First-principles data

pyrite-type NiP2 by DFT-LDA → shear modulus 113 GPa, Young's modulus 280 GPa